Calculated properties

* m-ZrO2(-111) hydroxylated with 4.5 bridging OH nm⁻², reaction [C4H10O3P]H* + MoO2Cl2 → [C4H10O3P]MoO2Cl* + HCl at a full inhibitor layer of butylphosphonic acid (bound by BuPO3H2 + OH* → PC4H10O3* + H2O; 4.5 per nm²), 1.33 nm² cell: r2SCAN+rVV10 (remark: an unconfirmed saddle; the reference layer relaxed to a lower form) Bader charge of the reacting O atom at the transition state -1.36 e, Bader charge of the reacting H atom at the transition state 0.50 e, Bader charge of the reacting Mo atom at the transition state 2.55 e, Bader charge of the reacting Cl atom at the transition state -0.52 e
* initially bare rutile TiO2(110), after replacing 7.8 O per nm² by 2 Cl each, removal of one surface atom as TiCl4(g), 1.15 nm² cell: RPBE//r2SCAN+rVV10 (remark: not checked against measurements; a rebuilt layer, which a real surface needn't reach; an upper bound; sensitive to the slab's thickness) removal energy (at the easiest site found, with any ligands taken from the surface) -1.64 eV
* pristine W(110), N atom (in C2H6N; bonded to 2 C, and to 2 W of the surface) of the adsorbed product of the step SiMe3* → SiMe2* + Me* (earlier: SiMe3(NMe2) dissociates at its bond to NMe2), coverage 0.88 per nm²: r2SCAN ΔSCF on r2SCAN+rVV10 geometries (remark: not checked against measurements; the product may have lower forms) core-level N 1s binding-energy shift (relative to N bonded to 2 C and Si in gaseous SiMe3(NMe2), after adding the adsorbate-free surface's work function) -0.21 eV, initial-state part of the N 1s shift (relative to N bonded to 2 C and Si in gaseous SiMe3(NMe2), after adding the adsorbate-free surface's work function) 2.70 eV, final-state (screening) part of the N 1s shift (relative to N bonded to 2 C and Si in gaseous SiMe3(NMe2), after adding the adsorbate-free surface's work function) -2.91 eV
* gaseous RuHF2⁺, triplet, cation of: difluorohydridoruthenium: ωB97X-D3(BJ) harmonic wavenumber (mode 1 of 6 in ascending order) 154 cm-1, harmonic wavenumber (mode 2 of 6 in ascending order) 368 cm-1, harmonic wavenumber (mode 3 of 6 in ascending order) 678 cm-1, harmonic wavenumber (mode 4 of 6 in ascending order) 791 cm-1, harmonic wavenumber (mode 5 of 6 in ascending order) 814 cm-1, harmonic wavenumber (mode 6 of 6 in ascending order) 2256 cm-1